First-principles data

| compound | functional | remark | specific resistance [fΩ m²] | average reflection probability R [%] | Landauer conductance per unit area [×10¹⁵ S/m²] |
|---|---|---|---|---|---|
| (203)[010] symmetric tilt grain boundary in C11b WSi₂ | r2SCAN + Landauer transport | this method missed its lab check on pure metals' clean boundaries; a lower structure may exist; sensitive to the cell, as the crystal has few channels; may not be converged | 11.8 | 64.2 | 0.05427 |
| Σ57 (558)[1-10] symmetric tilt grain boundary in bcc Ta | LAK + Landauer transport | the same calculation in r2SCAN missed its lab check; may depend on the cell's size | 0.639 | 51.1 | 0.7997 |